First-principles data

According to LDA, In3Al3SeSTe4 (Cm) (remark: doubtful: it includes the strain energy of another functional's geometry) has an energy of mixing from In3Al3S2Te4 and In3Al3Se2Te4 in the Cm structure of 0.691 meV/atom.